DFT results

An In atom (neighbours O at 2.07, 2.08, 2.16 and 2.18 Å; nearest metal In at 3.15 Å; 1.9 Å from the defect) at an O vacancy (charge +1; the missing O was bonded to 2 In and 1 Ga; nearest metals In at 1.9 Å, In at 2.0 Å, Ga at 2.1 Å, Ga at 2.9 Å and In at 3.5 Å) in amorphous InGaZnO4 of low density (5.24 g/cm³) was studied in HSE06 on r2SCAN geometries (remark: a learned potential made the glass; this form is never the stable one in HSE06), where its s-orbital spin population in the atom's PAW sphere equals 0.041 electrons, its spin-up minus spin-down p occupancy of the atom's PAW sphere equals 0.047 electrons and its d-projected spin population within the atomic PAW sphere equals 0.016 electrons.

A Zn atom (neighbours O at 1.94, 1.98 and 2.04 Å; nearest metal Zn at 2.82 Å; 1.9 Å from the defect) with the most spin in its sphere at an O vacancy (charge +1; the missing O was bonded to 1 In and 3 Zn; nearest metals Zn at 1.9 Å, Zn at 1.9 Å, Zn at 2.5 Å, In at 2.6 Å and In at 3.3 Å) in amorphous In-Zn oxide (In:Zn = 1:3) was studied in DFT-r2SCAN (remark: a learned potential made the glass; it may ionize in a larger cell; this form is never the stable one in HSE06), where its s-orbital spin population in the atom's PAW sphere equals 0.049 electrons, its spin-up minus spin-down p occupancy of the atom's PAW sphere equals 0.043 electrons and its d-projected spin population within the atomic PAW sphere equals 0.002 electrons.

A Ga atom (neighbours O at 1.86, 1.87, 1.97 and 2.01 Å; H at 1.69 Å; nearest metal Ga at 2.94 Å; 1.69 Å from the defect) at an O vacancy holding one H (charge 0; as H on metal; the missing O was bonded to 3 Ga; nearest metals Ga at 1.6 Å, Ga at 2.0 Å, Ga at 2.1 Å, Ga at 3.3 Å and Ga at 3.4 Å) in Ga2O3 in the amorphous phase was studied in LAK on r2SCAN geometries (remark: a learned potential made the glass; this form is never the stable one in HSE06), where its s-orbital spin population in the atom's PAW sphere equals 0.039 electrons, its spin-up minus spin-down p occupancy of the atom's PAW sphere equals 0.044 electrons and its d-projected spin population within the atomic PAW sphere equals 0.007 electrons.

A Zn atom (neighbours O at 1.95, 1.95, 2.13 and 2.28 Å; nearest metal Zn at 2.93 Å; 2.0 Å from the defect) at an O vacancy (charge +1; the missing O was bonded to 1 In, 1 Ga and 1 Zn; nearest metals In at 1.9 Å, Zn at 2.0 Å, Ga at 2.7 Å, Zn at 3.4 Å and Ga at 3.5 Å) in a-InGaZnO (In:Ga:Zn = 1:2:1) was studied in HSE06 on r2SCAN geometries (remark: a learned potential made the glass; it may ionize in a larger cell; this form is never the stable one in HSE06), where its s-orbital spin population in the atom's PAW sphere equals 0.033 electrons, its spin-up minus spin-down p occupancy of the atom's PAW sphere equals 0.024 electrons and its d-projected spin population within the atomic PAW sphere equals 0.003 electrons.

A Ga atom (neighbours O at 1.81, 1.82 and 1.91 Å; nearest metal Ga at 3.18 Å; 1.68 Å from the defect) with the most spin in its sphere at an O vacancy (charge +1; the missing O was bonded to 2 In and 1 Ga; nearest metals Ga at 1.7 Å, In at 2.0 Å, In at 2.3 Å, Ga at 3.4 Å and Ga at 3.4 Å) in a-In-Ga-O (cation ratio In:Ga = 1:2) was studied in DFT-r2SCAN (remark: a learned potential made the glass; this form is never the stable one in HSE06), where its s-orbital spin population in the atom's PAW sphere equals 0.069 electrons, its spin-up minus spin-down p occupancy of the atom's PAW sphere equals 0.087 electrons and its d-projected spin population within the atomic PAW sphere equals 0.009 electrons.

A Zn atom (neighbours O at 1.98, 2.00, 2.04 and 2.05 Å; H at 2.03 Å; nearest metal Ga at 2.82 Å; 1.9 Å from the defect) at an O vacancy holding one H (charge 0; as H on metal; the missing O was bonded to 2 Ga and 1 Zn; nearest metals Zn at 1.9 Å, Ga at 1.9 Å, Ga at 2.3 Å, Zn at 3.3 Å and Ga at 3.3 Å) in a-Ga-Zn-O (cation ratio Ga:Zn = 1:1) was studied in DFT-r2SCAN (remark: a learned potential made the glass; this form is never the stable one in HSE06), where its s-orbital spin population in the atom's PAW sphere equals 0.002 electrons, its spin-up minus spin-down p occupancy of the atom's PAW sphere equals 0.002 electrons and its d-projected spin population within the atomic PAW sphere equals 0.004 electrons.

An O atom (neighbours Zn at 1.95 Å (which has 4 O), In at 2.07 Å (6 O), In at 2.12 Å (5 O); 2.42 Å from the defect) at an O vacancy holding two H (charge +1; as two H on metals; the missing O was bonded to 3 In and 1 Zn; nearest metals In at 2.0 Å, Zn at 2.1 Å, In at 2.3 Å, In at 2.5 Å and Zn at 3.6 Å) in a-InGaZnO (In:Ga:Zn = 2:1:2) was studied in DFT-r2SCAN (remark: a learned potential made the glass; the structure isn't a minimum in HSE06; this form is never the stable one in HSE06), where its s-orbital spin population in the atom's PAW sphere equals 0.003 electrons and its spin-up minus spin-down p occupancy of the atom's PAW sphere equals 0.112 electrons.

An O atom (neighbours Ga at 1.86 Å (which has 4 O), Ga at 1.93 Å (5 O), In at 2.20 Å (4 O); 3.37 Å from the defect) at an O vacancy (charge +1; the missing O was bonded to 2 In and 1 Ga; nearest metals In at 2.0 Å, In at 2.1 Å, Ga at 2.8 Å, Zn at 3.7 Å and Ga at 3.8 Å) in a-InGaZnO (In:Ga:Zn = 2:1:1) was studied in LAK on r2SCAN geometries (remark: a learned potential made the glass; this form is never the stable one in HSE06), where its s-orbital spin population in the atom's PAW sphere equals 0.005 electrons and its spin-up minus spin-down p occupancy of the atom's PAW sphere equals 0.050 electrons.

Within LAK on r2SCAN geometries, an In atom (neighbours O at 2.06, 2.07, 2.10, 2.30 and 2.34 Å; nearest metal Ga at 3.08 Å; 5.64 Å from the defect) at an O vacancy (charge +1; the missing O was bonded to 1 In and 2 Zn; nearest metals Zn at 2.0 Å, Zn at 2.3 Å, In at 2.3 Å, Ga at 3.3 Å and Ga at 3.5 Å) in a-InGaZnO (In:Ga:Zn = 1:1:2) (remark: a learned potential made the glass; it may ionize in a larger cell; this form is never the stable one in HSE06) is found to have a s-orbital spin population in the atom's PAW sphere of 0.004 electrons, a spin-up minus spin-down p occupancy of the atom's PAW sphere of 0.001 electrons and a d-projected spin population within the atomic PAW sphere of 0.000 electrons.

Within DFT-r2SCAN, an O atom (neighbours Zn at 1.97 Å (which has 4 O), Zn at 1.98 Å (4 O), Zn at 1.99 Å (5 O), Zn at 2.06 Å (4 O); 2.74 Å from the defect) at an O vacancy (charge +1; the missing O was bonded to 1 Ga and 2 Zn; nearest metals Zn at 1.4 Å, Ga at 1.8 Å, Zn at 3.0 Å, Zn at 3.3 Å and Ga at 3.4 Å) in a-Ga-Zn-O (cation ratio Ga:Zn = 1:2) (remark: a learned potential made the glass; this form is never the stable one in HSE06) is found to have a s-orbital spin population in the atom's PAW sphere of 0.005 electrons and a spin-up minus spin-down p occupancy of the atom's PAW sphere of 0.053 electrons.

Within LAK on r2SCAN geometries, an O atom (neighbours Ga at 1.83 Å (which has 3 O), Zn at 2.00 Å (5 O), Ga at 2.10 Å (5 O), Zn at 2.15 Å (5 O); 3.43 Å from the defect) at an O vacancy (charge +1; the missing O was bonded to 1 In, 1 Ga and 1 Zn; nearest metals Ga at 2.0 Å, Zn at 2.2 Å, In at 2.3 Å, In at 2.9 Å and Zn at 3.2 Å) in a-InGaZnO (In:Ga:Zn = 2:1:3) (remark: a learned potential made the glass; this form is never the stable one in HSE06) is found to have a s-orbital spin population in the atom's PAW sphere of 0.002 electrons and a spin-up minus spin-down p occupancy of the atom's PAW sphere of 0.052 electrons.

Within LAK on r2SCAN geometries, an In atom (neighbours O at 2.08, 2.14, 2.15, 2.15 and 2.27 Å; nearest metal Zn at 3.05 Å; 4.98 Å from the defect) at an O vacancy (charge +1; the missing O was bonded to 1 In and 2 Zn; nearest metals Zn at 1.9 Å, In at 2.0 Å, Zn at 2.9 Å, Zn at 3.3 Å and Zn at 3.4 Å) in a-In-Zn-O (cation ratio In:Zn = 1:2) (remark: a learned potential made the glass; it may ionize in a larger cell; this form is never the stable one in HSE06) is found to have a s-orbital spin population in the atom's PAW sphere of 0.002 electrons, a spin-up minus spin-down p occupancy of the atom's PAW sphere of 0.001 electrons and a d-projected spin population within the atomic PAW sphere of 0.000 electrons.